First-principles data

DFT-HSE06 predicts that a SnZn2SiAs4(101) slab in I-42m (As-terminated, with Zn beneath, from the bulk band edges) has an ionization potential of 5.06 eV.
r2SCAN+rVV10 gives the (001) surface of SrSn2Se3 in Immm (ending in SnSe over SrSe) a surface energy γ of 0.46 J m⁻².
DFT-r2SCAN predicts that a PtP2O6(001) slab in Pmna (terminated by half a layer of O, with 2 O and PtP2 beneath) has a depth of empty surface states below the conduction band minimum of 2.03 eV and a direction-averaged surface stress (tensile positive) of 0.9 N/m.
DFT-r2SCAN gives FeSnRuO6 in P42nm a volume magnetization μ_0M of 0.24 T and a P(E_F) of -31 %.